According to HSE06, the (100) surface of ScBiO3 (Pnma) (11.7 Å film) has an electron affinity of 2.75 eV.
At the PET-OMAD-S (machine-learned potential) level, a neutral W vacancy (site 2 of 3) in TaW6Mo (Cmmm) (32-atom cell, from the pure elements) shows a formation energy of 3.40 eV.